First-principles data

Q: What does RPBE give for a single Al adatom at a close-packed step of Ir(100)?
A: The energy at the step's foot relative to the terrace is -0.194 eV.